First-principles data

compound; space group; functional; average B-site bond length (first coordination sphere) [Å]
B5N2Sb2As; C2; PBEsol; 1.670